{"formula": "Hf1 Pt6 Si4", "sg": "P-6m2, no. 187", "xc": "HSE06", "energy of formation [eV per atom]": -0.90}